Q: What does hybrid DFT (HSE06) give for Pb₅Se₄Te (space group #71)?
A: The theoretical VBM–CBM gap is 0.77 eV.